Simulation summary

Calculations on the Ag2Te2Se (001) surface (space group C2/m) (17.1 Å thick) with HISS yield an electron work function of 5.8 eV.
Calculations on Zn-site Au in InZnZr4C2 (space group P-6m2) (1/4 substitution) with hybrid DFT (HSE06) yield a N(E) within ~0.4 eV of EF of 0.430 states/eV per atom.
With DFT (r2SCAN), we obtain for RhAu4 (space group I4/m) a volume of 17 Å^3/atom.
Calculations on the Al5Ni2TaTi2 (100) surface (space group P4/mbm) (12.9 Å thick) with hybrid DFT (HSE06) yield a N(E) within ~0.2 eV of EF of 0.323 states/eV per atom.
With DFT (r2SCAN), we obtain for Mg-site Sn in Pd2YMg (space group P4/mmm) (1/8 substitution) an energy of substitution of 0.2 eV.
Calculations on Sr4PSbCl2 (space group P2/m) with DFT (r2SCAN) yield an enthalpy of formation of -1.9 eV per atom.
Calculations on the (11-20) surface of CaPtAl2 (space group R3m) (10.8 Å film) with PET-MAD-S 1.6 (machine-learned potential) yield a surface energy per unit area of 1.2 J m⁻².
With DFT (r2SCAN), we obtain for Ga substituting for Al in τ-MnAl (space group P4/mmm) (1 in 16) an energy of substitution of 0.2 eV.
Calculations on Cu2NiBa (space group R3m) with DFT (r2SCAN) yield a N(E) within ~0.2 eV of EF of 0.547 states/eV per atom and a Fermi velocity averaged over the Fermi surface of 4.954 10⁵ m/s.
With TPSS, we obtain for BiSb7O14 (space group P1) (remark: doubtful: it includes the strain energy of another functional's geometry) an enthalpy of mixing ΔH_mix from the P-1 end members Bi4O7 and Sb4O7 of -28.85 meV per atom.
Calculations on a neutral O vacancy (site 1 of 3) in monoclinic NiMnLa2O6 (supercell size: 40 atoms) with DFT (PBEsol) yield a net spin magnetisation per cell of 20 μB and a largest local magnetic moment (spin contribution) of 3.025 μB.
Calculations on Cr2Nb2C3Si (space group P3m1) with DFT (r2SCAN) yield a N(E) within ~0.4 eV of EF of 0.424 states/eV per atom, a degree of spin polarisation around EF of 25.65 % and a largest local magnetic moment (spin contribution) of 2.192 μB.
Calculations on the CuAu I (101) surface (15.5 Å thick) with DFT (PBEsol) yield a surface energy per unit area of 1.2 J m⁻².
With r2SCAN+D3(BJ), we obtain for a 2D form of ZnYPS (space group R-3m) (1-layer slab) an IP of 6.5 eV.
With DFT (r2SCAN), we obtain for a neutral Fe vacancy in IrFe3 (space group R-3m) (supercell size: 32 atoms) a N(E) within ~0.4 eV of EF of 0.532 states/eV per atom, a degree of spin polarisation around EF of -29.62 %, a net spin magnetisation per cell of 73.23 μB and a largest local magnetic moment (spin contribution) of 3.116 μB.
Calculations on palmierite-type Mo2PbK2O8 with hybrid DFT (HSE06) yield a volume of 17 Å^3/atom.
Calculations on a 2D form of SbVS4 (space group C2/m) (2-layer) with HSE03 yield a largest local magnetic moment (spin contribution) of 1.758 μB.
Calculations on Ag-site Pb in AgBa2O3 (space group Immm) (dopant: Pb, 11.1%) with DFT (r2SCAN) yield a N(E) within ~0.4 eV of EF of 0.101 states/eV per atom.
With r2SCAN+D3(BJ)-ATM, we obtain for LaY3O6 (space group R3) a calculated largest gap near EF of 4.787 eV and a calculated electronic gap between occupied and empty levels of 4.787 eV.
Calculations on a neutral Au vacancy (site 2 of 2) in Au2PtBa6P (space group R3) (supercell size: 40 atoms) with r2SCAN+D3(BJ)-ATM yield a N(E) within ~0.4 eV of EF of 0.741 states/eV per atom.
Calculations on a sheet of GeTiSe3 (space group R-3) (1 layer) with rVV10 yield a N(E) within ~0.2 eV of EF of 0.591 states/eV per atom, a degree of spin polarisation around EF of 51.67 % and a largest local magnetic moment (spin contribution) of 0.251 μB.
Calculations on the AlIn2Te4 (101) surface (space group I-42m) (11.3 Å thick) with TM yield an electron work function of 4.6 eV.
With DFT-LDA, we obtain for a neutral Ge vacancy (next to 3 Ca and 6 Mg) in MgCaGe (space group P31m) (supercell size: 27 atoms) a largest local magnetic moment (spin contribution) of 0.000 μB.
Calculations on a neutral Ge vacancy (site 1 of 6) in SnGe6 (space group R-3m) (42-atom cell, Ge-rich) with DFT (PBEsol) yield an E_f of 1.0 eV.